{"compound": "CsPbHgF3", "space_group": "P4mm", "method": "HSE06 with spin-orbit coupling", "difference between the minimum direct gap and the fundamental gap (HSE06+SOC) [eV]": 0.78}
{"compound": "Bi2Ca2Ba", "space_group": "P-3m1", "method": "HSE06 with spin-orbit coupling", "difference between the minimum direct gap and the fundamental gap (HSE06+SOC) [eV]": 0.14}
{"compound": "Hg2PbSeS2", "space_group": "P1", "method": "HSE06 with spin-orbit coupling", "difference between the minimum direct gap and the fundamental gap (HSE06+SOC) [eV]": 0.60, "ΔE_valley (VBM, HSE06) [meV]": 59}
{"compound": "Hg2PbS3", "space_group": "C2", "method": "HSE06 with spin-orbit coupling", "difference between the minimum direct gap and the fundamental gap (HSE06+SOC) [eV]": 0.50, "ΔE_valley (VBM, HSE06) [meV]": 17}